At the r2SCAN on PBEsol geometries level, random substitution of tantalum by niobium in Ta in #229 (12.0 defects per 100 lattice sites) shows an approx. Ta share of PDOS(E<sub>F</sub>) of 89 % and an approx. Nb share of PDOS(E<sub>F</sub>) of 11 %.

According to r2SCAN on PBEsol geometries, random substitution of cobalt by fluorine in CoSi<sub>2</sub> in #225 (2.9 defects per 100 lattice sites, i.e. 9% of the Co sublattice) (remark: many defects may have changed form on relaxing; not fully relaxed) has an approx. Co share of PDOS(E<sub>F</sub>) of 74 %, an approx. Si share of PDOS(E<sub>F</sub>) of 25 % and an approx. F share of PDOS(E<sub>F</sub>) of 1 %.

According to r2SCAN on PBEsol geometries, vacancies created by randomly removing Hf atoms in Hf<sub>2</sub>Si in #140 (6.2 defects per 100 lattice sites, i.e. 9% of the Hf sublattice) (remark: not fully relaxed) has an approx. Hf share of PDOS(E<sub>F</sub>) of 95 % and an approx. Si share of PDOS(E<sub>F</sub>) of 5 %.

At the r2SCAN on PBEsol geometries level, random substitution of molybdenum by platinum in Mo in #229 (12.0 defects per 100 lattice sites) shows an approx. Mo share of PDOS(E<sub>F</sub>) of 87 % and an approx. Pt share of PDOS(E<sub>F</sub>) of 13 %.